Computed values

tin silicide SnSi3 (Pmmn), (1 0 0) surface, hydrogen-terminated film, 10.1 Å thick; hybrid DFT (HSE06); calculated minimum vertical band gap 1.701 eV
BSe (R3m); TASK; calculated minimum vertical band gap 3.669 eV
(1 0 1) Br6 Rb2 Te1 surface (I4/m), d_slab = 12.4 Å; HSEsol; calculated minimum vertical band gap 3.003 eV
(1 0 0) Ag2 As1 Na1 O4 surface (I-42m), d_slab = 7.4 Å; hybrid DFT (HSE06); calculated minimum vertical band gap 2.249 eV
HgZn3Se4 (P3m1), (11-20) surface, 8.1 Å film; HISS; calculated minimum vertical band gap 2.749 eV
calcium platinum oxide Ca2PtO4 (Pbam), (1 0 0) surface, d_slab = 14.3 Å; vdW-DF-C09; calculated minimum vertical band gap 0.650 eV
rubidium lead thallium bromide RbPbTlBr6 (P312); hybrid DFT (HSE06); calculated minimum vertical band gap 2.601 eV
As1 La1 P1 (P21/c); HSEsol+SOC; calculated minimum vertical band gap 1.257 eV
(0 1 0) Ga2 In3 P3 Sb2 surface (Cm), d_slab = 8.4 Å; DFT-PBEsol; calculated minimum vertical band gap 1.127 eV
Hf3TiS5Se3 (Cm), sheet, 2 layers; HSEsol; calculated minimum vertical band gap 1.098 eV
ScAgSe2 (P-3m1), (10-10) surface, 16.7 Å film; DFT (LDA); calculated minimum vertical band gap 0.745 eV
(1 0 0) Ag2 Hg1 I2 S1 surface (Cmc21), d_slab = 20.3 Å; hybrid DFT (HSE06); calculated minimum vertical band gap 2.457 eV
FrCuO (Cmcm), (100) surface, 6.1 Å film; HISS+SOC; calculated minimum vertical band gap 1.944 eV
scandium hafnium tantalum oxide ScHfTaO6 (P42nm); HSEsol; calculated minimum vertical band gap 5.149 eV
strontium calcium sulfide Sr3CaS4 (P4/mmm), (1 1 0) surface, d_slab = 5.9 Å; hybrid DFT (HSE06); calculated minimum vertical band gap 3.766 eV
barium copper oxide BaCuO4 (P-1); WC; calculated minimum vertical band gap 0.704 eV